Computed values

Compound  System  Theory  Remark  Result
polar orthorhombic (Pca21) Hf0.5Zr0.5O2 with Gd on 12.5% of the cation sites and compensating vacancies on 3.12% of the O sites  stress-free, one quasi-random Hf14Zr14Gd4O62 cell  DFT (LDA)  not checked against measurements  a 5.206 Å; cell length b 5.044 Å; unit-cell edge c 5.087 Å
O vacancy near the interface of SiO2-on-Si(001) (structure model 2)  1.4 Å into the Si from interface 1, total charge 0, reaction: Si-Si + NH3 → Si-NH2 + H-Si  RPBE  one path at one site in one model; the bonds that change differ from those named; may include a change elsewhere in the stack; not checked against measurements  relative energy of the initial state (zero: separated neutral site and NH3 gas molecule) 0.69 eV; apparent reaction barrier measured from the isolated neutral site and gaseous NH3 1.82 eV; final-state energy, EFS, with the bare neutral site and NH3 in the gas phase as the energy zero 1.08 eV
Ru(0001), with a quarter layer of O in hcp hollows (2×2)  surface Ru atom (bonded to O and 9 Ru, and to Cl of the adsorbate; 1.1 Å below the adsorbate-free surface's top heavy atom; one of 2 alike) beside reacted HCl (split into Cl (on Ru) and H (on Ru)), coverage 0.99 per nm²  r²SCAN on r²SCAN+rVV10 geometries  other products may be lower  ground-state QTAIM charge of Ru 0.31 e; QTAIM charge of Ru in the presence of the core hole, including the hole's charge 0.00 e
fragmentation of gaseous NSi2H6 into SiH3N and SiH3⁻ upon electron capture  parent molecule: disilylaminyl radical  r²SCAN-D4//ωB97X-D3(BJ)  not checked against measurements  thermochemical threshold Eth(0 K) 2.67 eV